formula; space group; case; functional; remark; result
SbSeCl; P6₃mc; -; GW (G₀W₀@HSE06); -; calculated band gap 1.9 eV
Mg5Pd4Sn; P4/mmm; -; hybrid DFT (HSE06); doubtful: it includes the strain energy of another functional's geometry; formation energy -0.7 eV/atom
HfNb₂Ti₃C₆; C2/m; Si_C (site 2 of 2), substitution level 1/18; hybrid DFT (HSE06); -; density of states within about 0.4 eV of the Fermi level 0.230 states/eV per atom
Ir8Cu; I4/mmm; (100) surface, 16.2 Å film; HISS; -; density of states within about 0.2 eV of the Fermi level 0.723 states/eV per atom
CaVB₄; P6/mmm; -; DFT (r2SCAN); -; formation energy -0.5 eV/atom
SrMgGaGe2; I-4m2; (100) surface, 8.6 Å film; rev-vdW-DF2; -; density of states within about 0.2 eV of the Fermi level 0.450 states/eV per atom
MgSc₄PdCu₂; R3̄m; (112̄0) facet, d_slab = 7.0 Å; hybrid DFT (HSE06); doubtful: it includes the strain energy of another functional's geometry; surface energy 1.3 J/m2
TiV₅; C2/m; (110) facet, d_slab = 10.9 Å; HSEsol; -; calculated band gap 0.0 eV
V₂GaC; P6₃/mmc; Ge_Ga, substitution level 1/8; r²SCAN+SOC; -; density of states within about 0.4 eV of the Fermi level 0.568 states/eV per atom
Ba₄SnPbBi₅; Pm; -; DFT-LDA; -; formation energy -0.8 eV/atom
Ti₂NbCo₃; Imma; (001) facet, d_slab = 17.6 Å; DFT-LDA; doubtful: it includes the strain energy of another functional's geometry; surface energy 2.9 J/m2
TiSbTe; Immm; (001) facet, d_slab = 12.9 Å; DFT (r2SCAN); -; density of states within about 0.2 eV of the Fermi level 0.638 states/eV per atom
Ta₂WCN₂; P3m1; neutral v_N (next to 3 Ta and 3 W), 24-atom supercell, elemental reference states; hybrid DFT (HSE06); doubtful: it includes the strain energy of another functional's geometry; formation energy 4.7 eV
BaAuBiSe₃; P2₁/m; -; PET-OMAD-S (machine-learned potential); -; formation energy -0.8 eV/atom
rock-salt PbTe; Fm-3m; Nb substituting for Pb, 1 in 16; DFT (r2SCAN); doubtful; substitution energy 1.7 eV
TaCuGe₂; P4/nmm; -; DFT-LDA; -; density of states within about 0.4 eV of the Fermi level 0.275 states/eV per atom